We ran r²SCAN+rVV10 on a Pca2_1 ZrO2 (101) slab in vacuum (8 cation layers) (polar c axis, coverage of 2 H2O per 37 Å² on each face) (remark: not checked against measurements) and found that its energy of the parent bulk crystal relative to the bulk monoclinic (P21/c) phase is 34.8 meV per cation.
We ran r²SCAN+rVV10 on a Pca2_1 HfO2 (111) slab in vacuum (3 cation layers) (polar along c, both faces bare) (remark: not checked against measurements) and found that its energy of the parent bulk crystal relative to the bulk monoclinic (P21/c) phase is 44.8 meV per cation and its vacuum-level shift on going from the negatively to the positively polarised face is -1.19 eV.
We ran r²SCAN on r²SCAN+rVV10 geometries on a Pca2_1 Hf0.5Zr0.5O2 (011) slab in vacuum (8 cation layers) (Ps along c, interleaved Hf and Zr atomic layers, double-sided H2O adsorption, 4 per side per 37 Å² cell) (remark: not checked against measurements) and found that its energy of the parent bulk crystal relative to the bulk monoclinic (P21/c) phase is 54.6 meV per cation.